First-principles data

When MoOCl(ads) on Mo3Si(110) with Si termination is calculated with rev-vdW-DF2 (remark: this method missed its lab check), the binding energy to the surface (negative if bound) is -5.20 eV and the energy of formation from Mo(s), HCl(g), H2O(g) and H2(g) is -1.75 eV.
When the hop of a single Ru impurity into an adjacent Nb vacancy in Nb in No. 229 (d = 2.86 Å, Δ(x, y, z) = (0.5, 0.5, 0.5) in fractional coordinates) is calculated with PBEsol (remark: not checked against measurements), the migration barrier is 1.32 eV.
When O vacancy near the amorphous HfO2/amorphous InGaZnO4 interface (6.7 Å into the amorphous InGaZnO4 from interface 2, total charge 0, reaction: the O vacancy + H2 → 2 H on its cations) is calculated with r²SCAN + transition-state theory with a kT/h prefactor (remark: one path at one site in one model; may include a change elsewhere in the stack; the products have a lower arrangement; not checked against measurements), the log10 of the reverse-reaction rate per second with zero-point vibrational energy correction, 125 °C is -0.2 and the log10 of the reverse-reaction rate per second with zero-point vibrational energy correction, 400 °C is 5.4.
We ran PBEsol on the band of the Al-F stretch of F bonded to Al (the lower in wavenumber of 2 such; 9 modes per cell) on fluorinated α-Al2O3(1-102), with 8.2 terminal F and 8.2 bridging F per nm² (1.2 nm² cell) (remark: not checked against measurements; rough, from few k-points) and found that its infrared intensity per cell, sum of the two in-plane polarizations is 100 km/mol.
When an ordered monolayer of the thiol C6H6S (R-SH → RS* + ½ H2, R = phenyl) on Cu(100) (clean surface) (2-molecule cell, 5.26 molecules/nm²) is calculated with r²SCAN+rVV10 on rev-vdW-DF2 geometries (remark: not checked against measurements; without the metal adatoms that real thiolates bind), the SAM formation energy per molecule vs the unfunctionalized surface and gas-phase precursor (negative if exothermic) is -2.03 eV.
When gaseous Ti(NMe2)4(PMe3) is calculated with PBE0-D3(BJ), the d_Ti-N (central atom-ligand bond) is 1.934 Å, the d_Ti-P (central atom-ligand bond) is 2.839 Å, the intrinsic atomic orbital charge on the central Ti is 1.28 e and the QTAIM atomic charge q(Ti) at the central atom is 2.12 e.
We ran scalar-relativistic CCSD(T) on the isolated neutral Cl–W diatomic system (head-on impact, CM-frame energies, lowest electronic state obtained) (remark: not checked against measurements) and found that its distance of closest approach r_0 at E = 300 eV is 0.825 Å, its distance of closest approach r_0 at E = 1000 eV is 0.589 Å and its distance of closest approach r_0 at E = 3000 eV is 0.4173 Å.
When the reaction [WO2(OH)2(H2O)2] + C3H4O4 ⇌ [WO2(C3H3O4)(OH)(H2O)] + 2 H2O in aqueous solution (ligand, in any protonation state: malonate) is calculated with ωB97M-V/SMD//B3LYP-D4 with 12 explicit outer waters (remark: not checked against measurements, and ωB97M-V/SMD's mean absolute error on binding constants is 1.8 log units), the log K at 25 °C is 1.0 and the standard reaction Gibbs energy at 25 °C is -5.6 kJ mol⁻¹.
We ran RPBE at r²SCAN's lattice on the H(i)-H(i) complex in monoclinic ZrO2 in No. 14 (charge 0, C1 symmetry, local vibrational mode: the 2nd highest of 4, a rattling of H2 mixed with its rotation, which is far from harmonic) and found that its ω_harm is 1186 cm^-1.
We ran PBEsol ΔSCF on r²SCAN+rVV10 geometries on a Cl atom (bonded to Mo, and to Ti of the surface; one of 4 alike) of intact adsorbed MoCl5 on bare (100) face of TiN (surface coverage 0.86 nm⁻²) (remark: not checked against measurements; may be in another magnetic state) and found that its Cl 2p3/2 XPS chemical shift referenced to Cl bonded to H in the free HCl molecule after addition of the adsorbate-free surface's work function is -5.77 eV.
When Nb(C) in C in No. 227 (defect charge -1, spin moment 2 μ_B, concentration 1·10²⁰ cm⁻³, neglecting scattering by free electrons and holes) is calculated with r²SCAN + T-matrix and Boltzmann transport (remark: this method missed its lab check on dopants that give free carriers; leaves out scattering by the defect's spin or reorientation), the mean rate of pure mass-difference scattering of phonons by defects at 4 THz is 3.0 ns⁻¹, the mean rate of pure mass-difference scattering of phonons by defects at 6 THz is 35 ns⁻¹, the mean rate of pure mass-difference scattering of phonons by defects at 8 THz is 520 ns⁻¹, the mean rate of pure mass-difference scattering of phonons by defects at 12 THz is 150 ns⁻¹, the mean rate of pure mass-difference scattering of phonons by defects at 16 THz is 66 ns⁻¹ and the mean rate of pure mass-difference scattering of phonons by defects at 24 THz is 76 ns⁻¹.
When the reaction [C2H3O2]* + AlMe3 → Me* + [C2H3O2]AlMe2 (AlMe3 = trimethylaluminium) at a full inhibitor layer of acetic acid (bound by AcOH + OH* → C2H3O2* + H2O; 3.4 per nm²), less one molecule per cell, on amorphous SiO2 surface with an OH density of 4.1 nm⁻² (supercell area of 1.45 nm²) is calculated with r²SCAN+rVV10 (remark: not checked against measurements; one patch of a glass that a learned potential made; the slab has a lower form), the reaction energy to the adsorbed products, relative to the separated reactants is -1.59 eV and the reaction energy from the separated reactants to the separated products is -1.13 eV.
When polar orthorhombic (Pca21) Hf0.5Zr0.5O2 with Mn on 3.12% of the cation sites and compensating vacancies on 1.56% of the O sites (stress-free, one quasi-random Zr16Hf15MnO63 cell) is calculated with r²SCAN+rVV10, the theoretical density is 8.046 g/cm^3 and the effective polar phonon wavenumber is 306 cm^-1.
We ran ωB97M-V//r²SCAN+rVV10 on AlMe2Cl adsorbed on β-Si3N4(0001) with 6.0 F and 6.0 NH per nm² (intact molecule, surface coverage 0.67 nm^-2) (remark: not checked against measurements) and found that its adsorption energy relative to ½ [AlMe2Cl]2 is -0.23 eV.
When 4H-SiC (P63mc) with N on 6.25% of the Si sites (3.0×10²¹ cm⁻³) (periodic array of neutral dopants, site beside 4 C (quasi-cubic), at the undoped r2SCAN lattice, site symmetry m, no spin-orbit coupling) is calculated with LAK on r²SCAN geometries (remark: not checked against measurements; another form is close in energy, and other methods may prefer it), the net magnetisation per impurity atom is 1 μ_B, the local magnetization on N is 0.35 μ_B and the contribution of N's neighbours to the magnetic moment is 0.21 μ_B.
We ran r2SCAN on an O atom (bonded to 3 Ga; 3.12 Å from the defect) at an O vacancy (charge 0; the missing O was bonded to 2 Ga and 1 Zn; nearest metals Zn at 1.6 Å, Ga at 1.6 Å, Ga at 2.7 Å, Zn at 3.7 Å and Ga at 3.7 Å) in amorphous Ga-Zn mixed oxide with a molar Ga-to-Zn ratio of 1:1 (remark: not checked against measurements; a learned potential made the glass; with the core hole its sign may differ) and found that its ΔE_B(O 1s, initial state) with respect to the pristine-film O average is 0.15 eV and its O 1s binding energy shift in the initial-state approximation, relative to the same atom without the defect is 0.01 eV.
When GaMe3 adsorbed on amorphous InGaZnO4 with 6.9 OH per nm² (coverage 0.86 per nm², intact) is calculated with r²SCAN+rVV10 (remark: one small patch, and a learned potential made the glass; the surface is metastable, as it has a lower form; at best metastable, as a reacted form is lower in r2SCAN+rVV10), the shortest bond from adsorbate Ga to surface O is 2.06 Å and the maximum adsorption-induced Ga–C bond length change is 0.036 Å.
We ran PW6B95-D3(BJ)//ωB97X-D3(BJ) on the gas-phase ligand exchange Zn(CH3)2 + SiH2Cl2 → Zn(CH3)Cl + SiH2ClCH3 (remark: not checked against measurements) and found that its ΔH‡(298 K) relative to separated reactants on the singlet surface is 85.4 kJ mol⁻¹.
We ran r²SCAN+rVV10 on arsenic-doped phosphorene, arsenic on the phosphorus site, free-standing monolayer (remark: not checked against measurements) and found that its formation energy when neutral (from solid As and black P) is 0.13 eV and its formation energy when neutral (with P from the monolayer itself and the rest from the elements) is 0.22 eV.
We ran B2GP-PLYP-D3(BJ)//ωB97X-D3(BJ) on the gas-phase dissociative ionization e⁻ + SnCl4(SMe2) → SnCl3(SMe2) + Cl⁺ + 2 e⁻ (remark: not checked against measurements) and found that its thermodynamic energy threshold E_thr at 0 K is 16.23 eV.
When the gas-phase reaction AlCl3 + HF → AlFCl2 + HCl is calculated with ωB97M-V//PBE0-D3(BJ), the ΔrH(298 K) is -23.2 kJ mol⁻¹, the reaction Gibbs free energy at 298 K and 1 bar is -26 kJ mol⁻¹, the reaction Gibbs free energy at 500 K and 1 bar is -29 kJ mol⁻¹ and the reaction Gibbs free energy at 700 K and 1 bar is -31 kJ mol⁻¹.
We ran RPBE//rev-vdW-DF2 on the surface reaction RuCl2(CO)3(ads) + O(ads) → RuCl2(CO)2(ads) + CO2(ads) on Ru(0001) (remark: the saddle is only one stage's, and another may be higher; DFT didn't follow the whole path; further bonds break past the saddle) and found that its ΔE‡ from the separately adsorbed reactants is 1.81 eV.
We ran PBEsol on Au2Be intermetallic in No. 139 and found that its a is 2.8986 Å and its unit-cell edge length c is 9.9947 Å.
We ran harmonic transition-state theory on RPBE//rev-vdW-DF2 on Si3H8* → SiH3SiHSiH3* + H* on Si-terminated TiSi(210) (b < c < a) (remark: an adsorbate has partly split; it probably has a faster way to split) and found that its log10 of the forward rate constant in s⁻¹ at 200 °C is 7.7, its log10 of the forward rate constant in s⁻¹ at 300 °C is 8.7 and its log10 of the forward rate constant in s⁻¹ at 400 °C is 9.4.